Computed values

Task: estimate the r2SCAN result for HgZr5Se4 (R3m, no. 160).
Answer: density 7.80 g/cm³, decomposition energy ΔE_d (compound minus competing phases) 49 meV atom⁻¹, cohesive energy 5.15 eV atom⁻¹ and density of states at the Fermi level 0.31 per eV per atom

Task: estimate the r2SCAN result for HfCo3 (Pm-3m).
Answer: heat of formation -0.08 eV atom⁻¹

Q: What does r2SCAN with spin-orbit coupling, self-consistent give for Fe5RhN4 (P-4m2)?
A: The self-consistent r2SCAN magnetocrystalline anisotropy constant K is -1.43 MJ/m³ and the MCA energy per magnetic atom calculated self-consistently with r²SCAN is -0.168 meV.

Q: What does r2SCAN+rVV10 give for Cs4SnF6 (Cm)?
A: The density is 4.78 g/cm³ and the cohesive energy is 3.91 eV atom⁻¹.